Simulation summary

[HSE06] ZnCr2O4 (space group Fd-3m): magnetic moment = 0.0 μB per atom
[r2SCAN] CoNi₅ (space group P4/mmm): density = 9.26 g/cm³, energy above competing phases = 7 meV/atom, cohesive energy = 4.67 eV/atom, states at Fermi level = 1.05 per eV per atom
[derived from the RPA on the volume (on r2SCAN's orbitals)] ordered Mg₀.₇₅Hg₀.₂₅Te (space group P4̄3m): density by the RPA = 4.84 g/cm³
[r2SCAN] YNi₄B (space group P6/mmm): volume = 12 Å³ per atom